{"compound": "Bi2Sb4STe8", "space_group": "Cm, no. 8", "method": "r2SCAN+rVV10", "electron effective mass [m_e]": 0.12}
{"compound": "Na2AlScTe4", "space_group": "P2/m", "method": "r2SCAN meta-GGA", "remark": "doubtful: the gap is so narrow that the bands may be inverted", "electron effective mass [m_e]": 0.35}
{"compound": "NaLiTa2S4", "space_group": "P-3m1", "method": "mBEEF", "electron effective mass [m_e]": 0.57}
{"compound": "Sn2InSbTe5", "space_group": "Cmc21, no. 36", "system": "2D form, 2L", "method": "r2SCAN+rVV10", "electron effective mass [m_e]": 0.31}
{"compound": "Sb4S2SeTe3", "space_group": "Cm, no. 8", "method": "sX-LDA", "electron effective mass [m_e]": 0.99}
{"compound": "SnGe2SiTe5S3", "space_group": "P1, no. 1", "method": "r2SCAN meta-GGA", "electron effective mass [m_e]": 0.48}
{"compound": "Li4Ge2S5O", "space_group": "Cm", "method": "r2SCAN meta-GGA", "electron effective mass [m_e]": 0.42}
{"compound": "MgCd3Zn2Te2Se4", "space_group": "Cm, no. 8", "method": "r2SCAN meta-GGA", "electron effective mass [m_e]": 0.12}
{"compound": "Sn3S2Se4", "space_group": "C2/m, no. 12", "method": "rev-vdW-DF2", "remark": "doubtful", "electron effective mass [m_e]": 0.30}
{"compound": "K2HfHF5", "space_group": "Amm2, no. 38", "method": "TASK", "remark": "doubtful", "electron effective mass [m_e]": 2.70}
{"compound": "Sc4Si3GeO14", "space_group": "P1, no. 1", "method": "r2SCAN meta-GGA", "electron effective mass [m_e]": 2.71}
{"compound": "Ba2N6BrCl", "space_group": "Pm, no. 6", "method": "mBEEF", "electron effective mass [m_e]": 1.08}